DFT results

DFT (r2SCAN) gives the Si_2O≡Si• dangling bond with added CH3, near the HfO2/Si(001) interface (0.5 Å deep in Si, interface 1, top HfO2/Si(001) interface) (remark: one site in one model; the site was built around H, so may be tight; a lower structure may be missing; not checked against measurements) an energy released on binding a free CH3 radical (positive if bound), charge 0 throughout of 2.82 eV, an energy released on binding a free CH3 radical, EF at the VBM of Si of 2.82 eV, an E_bind (gas-phase CH3 radical reference, >0 = bound), EF at midgap of Si of 2.82 eV and a binding energy (positive if bound) relative to a free CH3 radical, Fermi level at the CBM of Si of 2.82 eV.